Calculated properties

Calculations on the band of the Mo-H stretch of MoH bonded to three Cl and O (one mode per cell) at the reacting site after the step O-MoCl4* + SiH4 → O-MoHCl3* + SiH3Cl (earlier: MoCl5 binds at O-H and loses Cl as HCl) on α-cristobalite SiO2(101) slab bearing 4.9 single silanols (≡Si-OH) per square nanometer of surface (simulation cell of 1.6 nm²) with r2SCAN+rVV10 (remark: not checked against measurements; noisy force constants; the product may have lower forms) yield an integrated IR absorption intensity per cell, polarised along the surface normal of 4.9 km/mol.